Computed values

1. Ga vacancy with extra H near the interface of a-HfO$_2$ deposited on a-InGa$_3$Zn$_2$O$_8$, in the amorphous InGa$_3$Zn$_2$O$_8$, 3.0 Å away from interface 1: r2SCAN meta-GGA (remark: one site in one model; one charge is only metastable; the glass itself may hold the carrier; the passivant doesn't stay bonded at the defect; the defect moves or rebonds away from this site; includes a wider rearrangement of the stack; its depth differs with its charge; the same calculation in HSE06 missed its lab check) (+3/+1) charge transition level above the VBM of amorphous InGa$_3$Zn$_2$O$_8$ -0.02 eV, (+2/+1) charge transition level above the VBM of amorphous InGa$_3$Zn$_2$O$_8$ -0.54 eV
2. V_O with 2 added H near the a-Al$_2$O$_3$/a-InGa$_3$Zn$_2$O$_8$ interface, in the amorphous Al$_2$O$_3$, 5.2 Å away from interface 1: TASK (remark: one site in one model; one charge is only metastable; the same calculation in HSE06 missed its lab check) (+2/+1) charge transition level above the VBM of amorphous InGa$_3$Zn$_2$O$_8$ 4.97 eV, (+2/0) charge transition level above the VBM of amorphous InGa$_3$Zn$_2$O$_8$ 2.97 eV